DFT results

## conversion of adsorbed Rh(CH₂CHCH₂)₃ and adsorbed hydrogen into adsorbed Rh(CH₂CHCH₂)₂ and adsorbed CH₃CHCH₂ on Rh(100)
r2SCAN+rVV10//rev-vdW-DF2 results
remark: the same calculation in rev-vdW-DF2 missed its lab check; a bond is so stretched that an adsorbate may be little more than its pieces; the saddle is only one stage's, and another may be higher; the barrier may be far too high, as the path may not begin at the reactant's lowest pose; the path may not begin at the reactant's pose; DFT didn't follow the whole path; the saddle is mainly another motion than the bond's breaking
ETS − EIS, with the reactants adsorbed separately as the initial state: 1.15 eV